DFT results

GGA-PBEsol predicts that tetragonal Au1 Fe1 Pd2 in P4/mmm has a density of states within about 0.4 eV of the Fermi level of 0.701 states/eV per atom, a spin polarisation near the Fermi level of -52.55 % and a largest spin moment on one atom of 3.078 μB. HSE predicts that Ag7Cu2 in C2/m has a density of states within about 0.4 eV of the Fermi level of 0.231 states/eV per atom. HSE gives S_Se (site 2 of 2) in tetragonal Cu1 Se7 Y8 in I4/mmm (1 out of 14) a density of states within about 0.4 eV of the Fermi level of 0.385 states/eV per atom. r²SCAN gives orthorhombic Ag3 Au3 Mg2 in Immm a density of states within about 0.4 eV of the Fermi level of 0.264 states/eV per atom. GGA-PBEsol predicts that tetragonal Ba2 Ga1 Ir1 N1 in P4/mmm has a density of states within about 0.4 eV of the Fermi level of 0.573 states/eV per atom, a shear modulus (Hill average) of 22.87 GPa, a Young's modulus (Hill average) of 61.54 GPa, an elastic constant C11 of 95.61 GPa, an elastic constant C12 of 21.17 GPa and an elastic constant C13 of 32.11 GPa. HSE gives Cu substituting for Zn in Nb2MoZn in P4/mmm (25% Cu) a density of states within about 0.4 eV of the Fermi level of 0.432 states/eV per atom. OFR2 predicts that neutral Pt_P (4-fold site) in tetragonal Ca2 P3 Pt7 Sc1 in I-4m2 (simulation box of 26 atoms) has a density of states within about 0.4 eV of the Fermi level of 0.397 states/eV per atom. HSE predicts that a neutral In-on-Cu antisite (site 2 of 4) in HfCu8In3 in P1 (36-atom cell) has a density of states within about 0.4 eV of the Fermi level of 0.257 states/eV per atom. r²SCAN predicts that In_Ge in rhombohedral Co1 Ge1 O6 Tl2 in R3 (1 out of 4) has a density of states within about 0.4 eV of the Fermi level of 0.178 states/eV per atom, a spin polarisation near the Fermi level of -86.64 %, a net spin moment of the cell of 13.08 μB and a largest spin moment on one atom of 2.755 μB. optPBE-vdW predicts that trigonal Ge1 Hf1 Pd1 in P31m has a density of states within about 0.4 eV of the Fermi level of 0.394 states/eV per atom. HISS predicts that Ag_Pd in orthorhombic Pd2 Pt5 Zn1 in Pbam (1 out of 8) has a density of states within about 0.4 eV of the Fermi level of 0.626 states/eV per atom. optB88-vdW predicts that Y_Sn in delta-AuSn in P63/mmc (25% Y substitution) has a density of states within about 0.4 eV of the Fermi level of 0.445 states/eV per atom. r2SCAN+rVV10 predicts that O_N (site 1 of 6) in trigonal Hf1 N6 Ti1 Zr4 in P3m1 (1 out of 18) has a density of states within about 0.4 eV of the Fermi level of 0.333 states/eV per atom. DFT-LDA gives C_N in cubic ZrN (1 out of 16) a density of states within about 0.4 eV of the Fermi level of 0.315 states/eV per atom. WC gives neutral V_Co in cubic Laves phase ZrCo2 (simulation box of 24 atoms) a density of states within about 0.4 eV of the Fermi level of 1.321 states/eV per atom. HISS gives trigonal As1 C1 Nb1 Ti1 in P-3m1 a density of states within about 0.4 eV of the Fermi level of 0.200 states/eV per atom.